Calculated properties

crystal  symmetry  case  method  migration barrier [eV]
Ta  Im-3m  Ag migration by the vacancy mechanism, path: the lowest for long-range travel, on Ta's site, paired with a vacancy of Ta  RPBE  0.91